Simulation summary

Crystal & Space group & System & Method & Remark & Result \\
\hline
C1 N2 Nb6(10-10) slab & P-31m, trigonal & 9.2 Å thick layer & HSE06 & - & electronic density of states near the Fermi level (within about 0.2 eV) 0.489 states/eV per atom \\
ζ-Cu₁₀Sn₃ & P6₃/m, hexagonal & nickel atom occupying a copper lattice site (site 2 of 4), 1 of 20 replaced & r2SCAN+rVV10 & doubtful & electronic density of states near the Fermi level (within about 0.4 eV) 0.248 states/eV per atom \\
In2AlGa2As4Sb & Cm & - & r²SCAN & - & reciprocal of the direction-averaged inverse hole effective mass 0.102 m_e; formation energy referenced to the Imm2 phases of In₂Ga₃As₄Sb and In₂Al₃As₄Sb -2.34 meV atom⁻¹ \\
In3 Yb1(1 1 1) slab & Pm-3m, cubic & 10.5 Å thick layer & LDA & doubtful & electronic density of states near the Fermi level (within about 0.2 eV) 0.681 states/eV per atom \\